First-principles data

When tetragonal (P42/nmc) Hf0.25Zr0.75O2 with Ti on 6.25% of the cation sites (stress-free, one quasi-random Zr23Hf7Ti2O64 cell) is calculated with r2SCAN+rVV10, the effective coordination of O atoms is 3.1 and the average bond distance of O to its bonded neighbors is 2.123 Å.
We ran r2SCAN+rVV10 on antipolar orthorhombic (Pbca) ZrO2 with La on 6.25% of the cation sites and V on 6.25% of the cation sites (stress-free, one quasi-random Zr28La2V2O64 cell) and found that its effective coordination of O atoms is 3.2 and its average bond distance of O to its bonded neighbors is 2.122 Å.
When antipolar o-Hf₀.₅Zr₀.₅O₂ (Pbca) with 6.25% Mg cation substitution compensated by 3.12% vacancies on the O sublattice (film constrained in plane to the (001) net of the polar phase, biaxially strained by +2%, own lowest-energy orientation, alloy modeled by one Hf₁₅Zr₁₅Mg₂O₆₂ SQS) is calculated with r2SCAN+rVV10, the effective coordination of O atoms is 3.4 and the average bond distance of O to its bonded neighbors is 2.143 Å.
We ran r2SCAN+rVV10 on tetragonal (P42/nmc) Hf₀.₅Zr₀.₅O₂:Y,F with Y at a cation-site fraction of 3.12% and F at an anion-site fraction of 1.56% (zero stress, one Zr₁₆Hf₁₅YO₆₃F special quasirandom structure (SQS)) and found that its effective coordination of O atoms is 3.3, its average bond distance of O to its bonded neighbors is 2.149 Å, its effective coordination of F atoms is 3.3 and its average bond distance of F to its bonded neighbors is 2.260 Å.
We ran r2SCAN+rVV10 on tetragonal (P42/nmc) Hf₀.₅Zr₀.₅O₂:Al,H with Al at a cation-site fraction of 3.12% and H at an anion-site fraction of 1.56% (zero stress, one Zr₁₆Hf₁₅AlO₆₃H special quasirandom structure (SQS)) and found that its effective coordination of O atoms is 3.2, its average bond distance of O to its bonded neighbors is 2.127 Å, its effective coordination of H atoms is 2.7 and its average bond distance of H to its bonded neighbors is 2.084 Å.
We ran r2SCAN+rVV10 on tetragonal ZrO₂:Sr,Nb (P42/nmc, 6.25% Sr and 12.5% Nb relative to all cations) (zero stress, one Zr₂₆Nb₄Sr₂O₆₄ special quasirandom structure (SQS)) (remark: the tetragonal cell is distorted, and is tetragonal only on average) and found that its effective coordination of O atoms is 3.0 and its average bond distance of O to its bonded neighbors is 2.113 Å.